Calculated properties

Task: estimate the r²SCAN result for LiFe2Al in I4/mmm.
Answer: compression modulus 103 GPa

Task: estimate the r2SCAN+U+rVV10 result for FeWCl$_6$ in Cm, #8.
Answer: ΔE$_f$ -1.0 eV per atom

Q: What does r²SCAN give for ZnTiN$_2$ in Pmc2$_1$, #26?
A: The compression modulus is 172 GPa.

Q: What does r²SCAN give for Nb$_6$Mn$_6$BeSi$_3$As$_2$ in P321, #150?
A: The maximum on-site magnetic moment is 3.10 μB, the volume magnetization μ$_{0M}$ is 0.00 T, the abs((N_↑ − N_↓)/(N_↑ + N_↓)) at E$_F$ is 0.00 % and the energy of the lowest non-ferromagnetic order relative to the ferromagnetic state is -59 meV per magnetic atom.

Q: What does GGA-PBEsol give for a (20-1)-oriented surface of Fe$_7$Co$_3$Al$_{10}$ in P2/m, #10?
A: The surface energy is 2.4 J/m^2.

Q: What does r2SCAN+U give for CuScO$_3$ in R3c, #161?
A: The ΔE$_f$ is -2.2 eV per atom.

Task: estimate the r²SCAN result for Nd5Co7BH9 in P4/nmm.
Answer: volume per atom 13 Å³ per atom

Q: What does r²SCAN give for Rb$_3$Y$_2$(AsO$_4$)$_3$ in C2/c, #15?
A: The net magnetic moment μ is 0.0 μ_B/atom.